clean Si(001)-(2×1) with its surface layer replaced by Ge, reaction Ga (adatom) + Ge (top layer) → Ga (top layer) + Ge (adatom) (incorporation of an adatom), 2.36 nm² cell | rev-vdW-DF2//r2SCAN+rVV10 (remark: not checked against measurements) | incorporation energy (negative if favourable) 0.15 eV
4H-SiC:N (P63mc, 1.56% of Si sites, [N] = 7.6×10²⁰ cm⁻³), periodic array of neutral dopants, site beside 4 C (quasi-cubic), at the undoped r2SCAN lattice, site symmetry m, no spin-orbit coupling | LAK on r2SCAN geometries (remark: not checked against measurements; another form is close in energy, and other methods may prefer it; the valence band edge is ill-defined) | calculated mean energy of the majority-spin N p level in the gap (above the valence band edge) 1.05 eV | calculated bottom of the majority-spin N p level in the gap (above the valence band edge) 0.92 eV | calculated top of the majority-spin N p level in the gap (above the valence band edge) 1.11 eV | occupation of the in-gap majority-spin N p state 100 % | share on N of the majority-spin N p level in the gap 35 %
reaction TiCpCl* → TiCl* + (Cp)* on Al-terminated Al3Ti(110) | harmonic transition-state theory on optB88-vdW//rev-vdW-DF2 (remark: the same calculation in rev-vdW-DF2 missed its lab check on barriers; only an estimate, as no saddle converged) | log10 k_fwd (s⁻¹) at 200 °C -3.4 | log10 k_fwd (s⁻¹) at 300 °C -0.5 | log10 k_fwd (s⁻¹) at 400 °C 1.5 | log10 of the backward rate constant in site⁻¹ s⁻¹ at 300 °C and unit coverages 8.5
amorphous TiSi2O6, one H2 molecule, at one cell's lowest site, centred 2.41 Å from the nearest atom of the undisturbed glass, closest contact H to O 2.29 Å | r2SCAN on r2SCAN+rVV10 geometries (remark: not checked against measurements; a learned potential made the glass) | solution energy (relative to the free gas, negative if bound) -0.09 eV
alpha-quartz SiO2 (space group P3221), C on O's site next to interstitial H, in its lowest form at each charge | DD-r2SCAN (remark: not checked against measurements) | charge-state +1 relaxation volume, Fermi level pinned to the valence band edge 3.7 Å3 | trace of the relaxation volume tensor for q = +1, E_F at the CBM 24.3 Å3 | biaxial strain coefficient of the formation energy ((001) plane, tensile strain positive) in charge state +1, Fermi energy at the valence-band maximum -9 meV/% | strain derivative of the defect formation energy for uniaxial stress along [100] (tensile strain positive), charge state +1, E_F at the VBM, minimum over defect orientations -26 meV/% | strain coefficient of the formation energy (tension positive) for uniaxial loading along [100] with free lateral relaxation, most positive over orientations, charge +1, Fermi level at E_V 16 meV/%
amorphous InGaZnO4 of low density (5.53 g/cm³), In atom (bonded to 5 O at 2.04 to 2.30 Å), defect-free, quenched sample 1 | HSE06 on r2SCAN geometries (remark: such values missed their lab check, which had only other elements; a learned potential made the glass) | ¹¹⁵In C_Q -299 MHz
diamond (carbon), B–N defect pair (B_C–N_C), charge 0, atom: C with 3 C at 1.53 to 1.54 Å and 1 B at 1.57 Å, 1.6 Å from the defect | PBEsol ΔSCF on r2SCAN geometries (remark: such values missed their lab check) | ΔE_B(C 1s) relative to the perfect crystal -1.21 eV
polar o-ZrO₂ with 12.5% of the cations replaced by Bi and 3.12% of the O sites left vacant as compensation, stress-free, one quasi-random Zr28Bi4O62 cell, single domain, axis 1 the long one and 3 along the polarization as counted from fluorite | r2SCAN+rVV10 (remark: not checked against measurements) | effective d33,f of a film clamped by its substrate, along c -6.66 pm/V
tetragonal (P42/nmc) HfO2 with Sc on 12.5% of the cation sites and compensating vacancies on 3.12% of the O sites, clamped to the polar phase's (001) plane at +2% biaxial strain, in its own lowest orientation, one quasi-random Hf28Sc4O62 cell | r2SCAN+rVV10 (remark: not checked against measurements; the tetragonal cell is distorted, and is tetragonal only on average) | one third of the trace of the optical dielectric tensor 4.56
gaseous LaHEt2, name: diethylhydridolanthanum | binary-encounter-Bethe (BEB) theory on Hartree-Fock orbitals with an ωB97M-V threshold (remark: not checked against measurements; Hartree-Fock's electronic state may differ from DFT's) | total electron-impact ionization cross section at 8 eV 0.0568 Å² | total electron-impact ionization cross section at 10 eV 1.36 Å² | total electron-impact ionization cross section at 12 eV 2.81 Å² | total electron-impact ionization cross section at 15 eV 4.95 Å² | total electron-impact ionization cross section at 20 eV 8.87 Å² | total electron-impact ionization cross section at 30 eV 14.0 Å²
In-Ga-Zn oxide (amorphous, 1:3:6 metal atomic ratio), Ga atom (bonded to 4 O at 1.78 to 1.92 Å), defect-free, quenched sample 2 | LAK on r2SCAN geometries (remark: such values missed their lab check; a learned potential made the glass) | ⁷¹Ga QCC (C_Q) -21.7 MHz
N on O's site in amorphous In-Ga oxide (In:Ga = 2:1), at an O site originally bonded to Ga at 1.86 Å, Ga at 1.94 Å, In at 2.26 Å | DD-PBE0 (remark: a learned potential made the glass; not checked against measurements, and a related check on crystals missed; a single hole may be bound too weakly; one site in one model) | correlation energy U -0.82 eV
electron-induced cleavage of a free SiH₃(NCO) molecule into neutral SiH₃, the NCO⁺ fragment ion and 2 outgoing electrons | PBE0-D3(BJ)//ωB97X-D3(BJ) (remark: not checked against measurements) | thermochemical reaction threshold ΔE(0 K) 16.57 eV
amorphous In-Ga-Zn oxide (In:Ga:Zn = 2:1:2), metal with the most spin at an O vacancy (charge +1) | r2SCAN meta-GGA (remark: not checked against measurements; a learned potential made the glass; this method's Ga and In couplings were 30 to 70% too small in two measured radicals; the isotropic part lacks core polarization; such forms are almost never the stable ones; most sites may ionize in a larger cell) | isotropic ¹¹⁵In hyperfine coupling (mean over 7 sites where that is In) 3155 MHz | Fermi-contact term of the ¹¹⁵In hyperfine interaction (lowest value among 7 sites where that atom is In) 1791 MHz | isotropic part of the ¹¹⁵In hyperfine tensor (highest across 7 sites where the atom concerned is In) 4689 MHz | scatter (1σ) of the isotropic ¹¹⁵In hyperfine coupling (over 7 sites where that is In) 924 MHz
Hf(OiPr)4 adsorbed on hydroxylated monoclinic HfO2(-111), with 2.3 terminal OH and 2.3 bridging OH per nm², coverage 0.57 per nm², intact | RPBE-D3//r2SCAN+rVV10 (remark: not checked against measurements; counts from the monomer, though the vapour can be largely dimers) | E_ads (negative for stable adsorption) -3.23 eV
aqueous Si(OH)₃-NHSi(CH₃)₃ + OH⁻ reaction (Si–N cleavage, SiCN cluster model), 3 further explicit waters, etchant at 1 mol/L, an alternative to the lowest path found, associative path | r2SCAN-D4/SMD//B3LYP-D4 (remark: this method missed its lab check; ωB97M-V's Si-N barriers are far below those from measured etch rates) | Gibbs free energy barrier at 25 °C (largest rise from the reactants or any preceding minimum) 56.0 kJ mol⁻¹
SiH₃I* → SiH₃* + I* on Cu(111) | r2SCAN+rVV10//rev-vdW-DF2 (remark: not checked against measurements) | reaction energy at infinite separation of the adsorbed species -1.03 eV
gas-phase reaction MnCp(CO)2(NMe3) → MnCp(CO)2 + NMe3 | a collision-limit estimate on r2SCAN-D4//PBE0-D3(BJ) (remark: not checked against measurements; a ground state's spin is unsure) | log10 of an upper bound on the high-pressure rate constant in s⁻¹ at 200 °C 7.0 | log10 of an upper bound on the high-pressure rate constant in s⁻¹ at 300 °C 9.4 | log10 of an upper bound on the high-pressure rate constant in s⁻¹ at 400 °C 11.0
p(2×1)-O/Mo(110) (0.5 ML, threefold hollow), Al atom (in C4H10Al; bonded to 2 C, and to 2 O of the surface) of reacted AlEt3 (split into C4H10Al (on O) and C2H5 (on Mo)), coverage 0.89 per nm² | PBEsol ΔSCF on r2SCAN+rVV10 geometries (remark: its lab check passed, but had no case like this; its calibration, in a metal, may not carry over; other products may be lower) | Al 2p3/2 core-level binding energy relative to E_F (calibrated against one experimental peak) 72.96 eV
dissociation of adsorbed CH₂OH into adsorbed CH₂ and adsorbed OH on the Ru/Si-terminated (110) surface of CsCl-type RuSi | r2SCAN+rVV10//rev-vdW-DF2 (remark: the same calculation in rev-vdW-DF2 missed its lab check) | E_a from the adsorbed reactant 0.46 eV
clean W(110), reaction SiH(NMe2)3 → Si(NMe2)3* + H* (SiH(NMe2)3 = tris(dimethylamino)silane) at a full inhibitor layer of butanethiol (bound by BuSH → C4H9* + S* + ½ H2; 2.7 per nm²), less one molecule per cell,, 1.48 nm² cell | rev-vdW-DF2//r2SCAN+rVV10 (remark: not checked against measurements; the inhibitors move aside, over an unknown barrier) | E(adsorbed products) − E(separated reactants) -1.84 eV
reaction SiI4* → SiI3* + I* on Si-terminated ZrSi2(021) (axes c < a < b) | harmonic transition-state theory on RPBE//rev-vdW-DF2 (remark: the barrier may be far too high, as the path may not begin at the reactant's lowest pose; it probably has a faster way to split; no saddle, as the path falls straight to the products) | log10 k_fwd (s⁻¹) at 200 °C 11.4 | log10 k_fwd (s⁻¹) at 300 °C 11.6 | log10 k_fwd (s⁻¹) at 400 °C 11.8 | log10 of the backward rate constant in site⁻¹ s⁻¹ at 300 °C and unit coverages 1.4 | log10 of the reactive sticking probability at 300 °C -6.4
the gas-phase dissociation Si(O)H(OH) → SiH(OH) + O | PBE0-D3(BJ)//ωB97X-D3(BJ) (remark: not checked against measurements) | 0 K bond dissociation energy 6.17 eV
surface reaction CH₃C(NH)NH₂_ads → CH₃C(N)NH₂_ads + H_ads on CoAl(110), Al/Co termination | harmonic transition-state theory on r2SCAN+rVV10//rev-vdW-DF2 (remark: the same calculation in rev-vdW-DF2 missed its lab check on barriers; the slab's lower magnetic state isn't used) | log10 k_fwd (s⁻¹) at 200 °C 8.5 | log10 k_fwd (s⁻¹) at 300 °C 9.3 | log10 k_fwd (s⁻¹) at 400 °C 9.9 | log10 of the backward rate constant in site⁻¹ s⁻¹ at 300 °C and unit coverages 0.5 | log10 of the reactive sticking probability at 300 °C 0.0